Calculated properties

We ran transition-state theory with Eckart tunneling on ωB97M-V//ωB97X-D3(BJ) on the reaction of ZrF4 with HCl to form ZrClF3 and HF in the gas phase (remark: this method missed its lab check on rates) and found that its log10 P_rxn (per collision, T = 100 °C, high-pressure limit) is -5.6, its log10 P_rxn (per collision, T = 200 °C, high-pressure limit) is -5.1, its log10 P_rxn (per collision, T = 300 °C, high-pressure limit) is -4.8 and its log10 P_rxn (per collision, T = 400 °C, high-pressure limit) is -4.6.

We ran r2SCAN on an O atom (bonded to 1 In, 1 Ga and 1 Zn; 3.67 Å from the defect) at interstitial H (charge -1; as a hydroxyl; nearest metals Ga at 2.3 Å, Zn at 2.4 Å, Zn at 2.5 Å, Zn at 2.6 Å and Zn at 2.6 Å) in In-Ga-Zn oxide (amorphous, 1:3:6 metal atomic ratio) (remark: such values missed their lab check; a learned potential made the glass; metals trap two of the electrons, and in HSE06 such forms are almost never as stable as charge +1; includes a lasting rearrangement of the glass) and found that its C_Q(¹⁷O) is 4.48 MHz and its asymmetry ηQ of the quadrupole coupling tensor is 0.38.

When the aqueous species Au(OH)(H2O)3²⁺ (SP-4 geometry, singlet spin state) is calculated with ωB97M-V/SMD//B3LYP-D4 with 12 explicit outer waters, the average combined charge of the outer solvating waters in the intrinsic atomic orbital scheme is 0.75 e.

We ran r²SCAN-D4/SMD//B3LYP-D4 with no outer waters on the formation of [Ti(C2H3O3)(OH)3(H2O)] from [Ti(OH)4(H2O)2] and C2H4O3 in aqueous solution with release of 2 H2O (ligand, in any protonation state: glycolate) (remark: not checked against measurements, and ωB97M-V/SMD's mean absolute error on binding constants is 8.1 log units) and found that its decadic logarithm of Keq at 25 °C is 7.5.

When one hafnium atom on a suspended hexagonal BN single layer with a four-atom nanopore centred on a missing N site, its three neighbours also missing is calculated with r²SCAN+rVV10 (remark: not checked against measurements; the atom falls into the opening, which then holds it; leaving the opening costs more), the energy barrier for passing through the monolayer from the landing site is 0.00 eV.

When the F_i–Mg_Zn center in IGZO (space group P2/m, No. 10) (Ga and Zn ordered in rows, charge 0, spin 1/2, about C1 symmetry, nucleus: F with 1 Ga at 1.85 Å and 1 Mg at 1.88 Å, part of the defect, 2.26 Å from the atom with the most spin) is calculated with r²SCAN on HSE06 geometries (remark: a lower, rearranged state exists; in a test radical the isotropic part was over 25% off the all-electron value), the a_iso(¹⁹F) is 65.7 MHz and the ¹⁹F axial hyperfine parameter (A∥ − a_iso)/2 is 76.4 MHz.

We ran transition-state theory on ωB97M(2)//PBE0-D3(BJ) on the gas-phase reaction Bi(NEt2)3 + NH3 → Bi(NH2)(NEt2)2 + HNEt2 (remark: not checked against measurements; the barrier from the reactants' complex may be much higher) and found that its base-10 logarithm of the per-molecule reaction rate in s⁻¹ at 200 °C and p(co-reactant) = 100 Pa is -5.0, its base-10 logarithm of the per-molecule reaction rate in s⁻¹ at 300 °C and p(co-reactant) = 100 Pa is -3.8 and its base-10 logarithm of the per-molecule reaction rate in s⁻¹ at 400 °C and p(co-reactant) = 100 Pa is -2.9.

We ran r²SCAN+SOC + Boltzmann transport with a constant mean free path on hexagonal RuScSi (structure optimized with r2SCAN) (remark: not checked against measurements) and found that its three-axis average of the transverse orbital MR at a field-mean free path product of 100 T nm is 1.3 %, its three-axis average of the transverse orbital MR at a field-mean free path product of 1000 T nm is 51 %, its orbital magnetoresistance with field parallel to current (average of three axes, B times mean free path = 100 T nm) is 0.78 % and its orbital magnetoresistance with field parallel to current (average of three axes, B times mean free path = 1000 T nm) is 27 %.

When the reaction Mo(C6H6)2 → Mo(C6H6)* + C6H6 at a full inhibitor layer of acetic acid (bound by AcOH + NH2* → C2H3O2* + NH3; 4.3 per nm²), less one molecule per cell, on a-Si3N4 with 4.3 NH2/nm² and 4.3 NH/nm² (cell footprint 1.16 nm²) is calculated with rev-vdW-DF2//r²SCAN+rVV10 (remark: not checked against measurements; a structure isn't fully relaxed; its edge-sharing tetrahedra may be unusually reactive; one patch of a glass that a learned potential made; the slab has a lower form), the ΔE_rxn (separated reactants → adsorbed products) is 0.74 eV and the reaction energy from the separated reactants to the separated products is 1.14 eV.

When the Va_Ga defect in monoclinic gallium oxide (Ga site type: 4 × O at mean 1.84 Å, spin polarization 2 μB at q = +1 and 1 μB at q = 0) is calculated with DD-r²SCAN (remark: the same atoms are lower as another defect; one charge is never the lowest (negative U); the host also self-traps holes; such values missed their lab check), the 0 K emission peak width (FWHM) for capture of a VBM hole by the 0 charge state is 0.55 eV.

We ran r²SCAN-D4//ωB97X-D3(BJ) on the gas-phase dissociative electron attachment e⁻ + SiMe3(NC4H8) → SiMe2(NC4H8)⁻ + CH3 (ligand: pyrrolidino) (remark: not checked against measurements) and found that its thermodynamic threshold energy at 0 K is 2.86 eV.

When an N vacancy near the interface of Si3N4 on the polar faces of GaN (3.9 Å into the GaN from interface 1, the Ga face, (0001), of GaN against Si3N4, at a site bonded to 4 Ga, Fermi level at the VBM of GaN, against N2 molecules) is calculated with HISS (remark: one site in one model; not checked against measurements), the defect formation energy in charge state +3 is -0.71 eV, the defect formation energy in charge state +2 is 0.19 eV, the defect formation energy in charge state +1 is 1.03 eV, the defect formation energy in charge state 0 is 4.36 eV and the defect formation energy in charge state -1 is 8.00 eV.

We ran ωB97M-V//ωB97X-D3(BJ) on gaseous TeH(OSiMe3) (name: hydrido(trimethylsiloxo)tellurium) and found that its positive-ion energy change on relaxing from the neutral's geometry is -0.37 eV.

When the gas-phase reaction HfI(NMe2)3 → HfI(NMe2)2 + NMe2 is calculated with r²SCAN-D4//PBE0-D3(BJ) (remark: not checked against measurements), the bond dissociation enthalpy at 298 K is 383.2 kJ mol⁻¹.

We ran PBEsol on Sb_Cu at the 1/2⟨110⟩ edge dislocation in copper (space group Fm-3m, No. 225) (b = 1/2⟨110⟩, ξ ∥ ⟨112⟩, (111) glide plane, defect repeated periodically every 8.7 Å along the line) and found that its nearest-neighbor distance of Sb in the bulk is 2.61 Å and its Löwdin charge of Sb in the bulk is -0.72 e.

When the reaction Si-H + HF → Si-F + H2 of one molecule with one Si-H bond in hydrogenated amorphous SiC with 42 atomic percent hydrogen (simulated as Si40C44H60) (one representative 1.48 Å bond, attacked Si coordinated by 1 H and 3 C, leaving H by 1 Si) is calculated with transition-state theory on r²SCAN+rVV10 (remark: not checked against measurements; the glass is a bond-switching model; may be several orders of magnitude too high; no tunnelling or back reaction), the log10(k/s⁻¹) at 25 °C, with the molecule already next to the bond is -17.5 and the base-10 logarithm of the per-bond reaction rate in s⁻¹ under equilibrium with the gas phase (p = 1 bar, T = 25 °C) is -18.4.

When gaseous HfFCl3⁺ (doublet, cation of: trichlorofluorohafnium) is calculated with ωB97X-D3(BJ), the charge on the Hf atom from Hirshfeld population analysis (HPA) is 0.99 e, the charge on the F atom from Hirshfeld population analysis (HPA) is -0.19 e, the least positive Hirshfeld charge at a single Cl center is -0.05 e, the most positive Hirshfeld charge on a single Cl atom is 0.13 e, the Hirshfeld spin population on the Hf atom is 0.00 and the Hirshfeld spin population on the F atom is 0.00.

When a Ga atom (bonded to 4 O; 2.67 Å from the defect) at interstitial H (charge +1; as a hydroxyl; nearest metals Zn at 2.5 Å, In at 2.6 Å, Ga at 2.7 Å, In at 2.8 Å and Zn at 2.9 Å) in In-Ga-Zn oxide (amorphous, 1:1:4 metal atomic ratio) is calculated with HSE06 on r²SCAN geometries (remark: such values missed their lab check; a learned potential made the glass), the ⁷¹Ga quadrupolar coupling constant C_Q is -20.5 MHz.

When the P_Co defect in fluorite-type cobalt disilicide is calculated with PBEsol (remark: not checked against measurements), the hydrostatic strain-induced shift in formation energy at ΔV/V = -1.5% is 122 meV, the hydrostatic strain-induced shift in formation energy at ΔV/V = +1.5% is -122 meV, the strain-induced change in formation energy, (001) biaxial strain of -2% is 156 meV, the strain-induced change in formation energy, (001) biaxial strain of +2% is -117 meV, the change in defect formation energy at -1% strain under uniaxial stress along [100] is 21 meV and the change in defect formation energy at +1% strain under uniaxial stress along [100] is -17 meV.

We ran a mean-field microkinetic model on optB88-vdW//rev-vdW-DF2 (worse than guessing on published processes) on thermal Ir ALD (precursor: Ir(C2H4)2(acac), reactant: Zn(C2H5)2, substrate: Ir(111)) (doses: 10 Pa for 2 s then 100 Pa for 10 s, with 5 s purges, acac: acetylacetonate) (remark: this model missed its lab check; the model has no sink for the precursor's carbon, so any that stays limits growth; unlimited, CVD-like growth from an endless supply of gas, with solid C favoured) and found that its net number of Ir atoms deposited per unit area per cycle at 300 °C is 0.27 atoms/nm² and its net number of Ir atoms deposited per unit area per cycle at 400 °C is 2.1 atoms/nm².

When MoH2 adsorbed on the (110) facet of Mo5Si3 with Si as the terminating layer is calculated with r²SCAN+rVV10//rev-vdW-DF2 (remark: the same calculation in rev-vdW-DF2 missed its lab check), the ΔEf vs. Mo(s) and H2(g) is 0.41 eV.

We ran DD-r²SCAN on the Ta_Hf defect in monoclinic hafnium oxide (space group P21/c, No. 14) (net magnetization 1 μB (q = 0), 2 μB (q = -1)) (remark: the host also self-traps holes; such values missed their lab check) and found that its Eem^vert (h⁺ capture, initial q = -1) is 4.69 eV and its vertical hole photoionization energy of the defect in charge state 0 is 6.42 eV.

We ran harmonic transition-state theory on optB88-vdW//rev-vdW-DF2 on the reaction Ru(C2H5)Cp(CO)2* → RuCp(CO)2* + C2H5* on Ru(0001) precovered with 10.1 H per nm² (1.59 nm² of surface per periodic cell) (remark: the same calculation in rev-vdW-DF2 missed its lab check on clean surfaces' barriers; the search may have missed a lower arrangement of the layer; may be too fast, as any rise to the separated fragments isn't counted) and found that its log10 k_fwd (s⁻¹) at 200 °C is 7.5, its log10 k_fwd (s⁻¹) at 300 °C is 8.5, its log10 k_fwd (s⁻¹) at 400 °C is 9.2 and its common logarithm of the reaction probability per surface collision from the gas phase at 300 °C, layer blocking not included is 0.0.

When a threefold-coordinated Si atom bonded to two Ge and one O close to the interface between a HfO2/SiO2 bilayer and Si0.75Ge0.25(001) epitaxially strained to Si (0.4 Å into the Si0.75Ge0.25 from interface 4, the lower (001) face of Si0.75Ge0.25 against SiO2, total charge 0, reaction: Si-H + H′2 → Si-H′ + HH′) is calculated with r2SCAN (remark: one path at one site in one model; the same calculation in HSE06 missed its lab check), the energy at the top of the reaction barrier, taking the isolated uncharged passivated site plus H2 in vacuum as zero is 2.17 eV and the final-state energy minus the summed energies of the separate neutral passivated site and gas-phase H2 molecule is -0.17 eV.

When a freestanding 0.18-nm-thick (010)-oriented thin film of titanium monosilicide (space group Pnma, No. 62) (1 monolayer) is calculated with r2SCAN (remark: partly reconstructed from the ideal cut; magnetic here, unlike the bulk, perhaps spuriously; functionals differ widely on its moments), the N(EF) (with broadening, EF within the gap) is 0.0863 states/(eV atom).

When the reaction Si3H8* → SiH3SiH2* + SiH3* on Mo/Si-terminated tetragonal MoSi2(110) is calculated with harmonic transition-state theory on RPBE//rev-vdW-DF2 (remark: it probably has a faster way to split), the log10 of the reactive sticking coefficient at 300 °C is 0.0.

When O-vacancy defect near the interface between Si4O5N2 and Si(001) (0.6 Å from interface 1 on the amorphous Si4O5N2 side, bonded to 2 Si atoms, EF at the valence-band top of Si, relative to molecular O2) is calculated with r2SCAN (remark: one site in one model; not checked against measurements), the defect formation energy in charge state +2 is 7.10 eV, the defect formation energy in charge state +1 is 6.67 eV, the defect formation energy in charge state 0 is 5.84 eV, the defect formation energy in charge state -1 is 7.14 eV and the defect formation energy in charge state -2 is 8.74 eV.

When the P_Cd defect in wurtzite cadmium sulfide (space group P63mc, No. 186) (μ_P = 0 eV and μ_Cd = 0 eV, referenced to the elements) is calculated with r²SCAN+rVV10 with HSE06 band edges (remark: not checked against measurements), the formation energy at the VBM for charge state +2 is 1.13 eV, the formation energy at the VBM for charge state +1 is 1.81 eV and the defect formation energy with EF halfway between the VBM and CBM is 2.93 eV.

When gaseous PbMe (name: methyllead) is calculated with ωB97M-V//ωB97X-D3(BJ), the Pb 6p contribution to the orbital occupied by the extra electron at the optimized anion geometry is 98 % and the RMS radius of the excess-electron orbital in the relaxed anion is 2.3 Å.

We ran r2SCAN on SiGe:Ga (F-43m, N_Ga = 7.3×10²⁰ cm⁻³, 3.12% of Si sites) (ordered alloy, periodically repeated neutral dopants, lattice constants fixed at the undoped r2SCAN values, no SOC) (remark: not checked against measurements) and found that its free holes per dopant is 1.

We ran B3LYP-D4/C-PCM on the second transition state in the aqueous cleavage of the Ge-H bond of Ge(SiH3)(OH)2-H (a cluster model of SiGe) by OH⁻ (3 further explicit waters, etchant at 1 mol/L, associative path; at this point: Ge-H breaks) and found that its distance between the central Ge and the leaving H is 2.602 Å and its imaginary frequency magnitude is 133 1/cm.

We ran DD-RSH-CAM on vanadium (V, which isn't a vacancy) on Al's site in Al7BN8 (space group Cm) (an ordered alloy, on the 4b site with 4 N neighbours at a mean 1.90 Å) (remark: this method missed its lab check) and found that its max. stable charge state q is 2 e.